Formula & Symmetry & Case & Theory & Remark & Density of states within about 0.4 eV of the Fermi energy [states/eV per atom] \\
\hline
Al$_{6}$N$_{5}$P & P3m1, no. 156 & neutral vacancy on the Al sublattice (V$_\text{Al}$) (site 1 of 6), 36-atom cell & DFT (PBEsol) & doubtful & 0.159 \\
K$_{4}$PCl & R$\bar{3}$m, no. 166 & substitutional C on the P site (C$_\text{P}$), 1 in 4 & PBE+D4 & doubtful & 0.309 \\